Calculated properties

## GaN, interstitial N, charge 0, spin 1/2, about Cs symmetry, nucleus: Ga with 4 N at 1.88 to 1.94 Å, 1.88 Å from the atom with the most spin
HSE06 results
remark: the isotropic part lacks core polarization
principal ⁶⁹Ga hyperfine value (smallest in size): -73.9 MHz
principal ⁶⁹Ga hyperfine value (middle in size): -75.9 MHz
principal ⁶⁹Ga hyperfine value (largest in size): -80.5 MHz

## InGaZnO4 in P2/m, Si on Ga's site next to interstitial F, Ga and Zn ordered in rows, charge +1, spin 1/2, about C1 symmetry, nucleus: Ga with 5 O at 1.87 to 2.13 Å, 3.58 Å from the atom with the most spin
HSE06 results
remark: a lower, rearranged state exists; the isotropic part lacks core polarization
principal ⁶⁹Ga hyperfine value (smallest in size): -23.0 MHz
principal ⁶⁹Ga hyperfine value (middle in size): -32.2 MHz
principal ⁶⁹Ga hyperfine value (largest in size): -33.2 MHz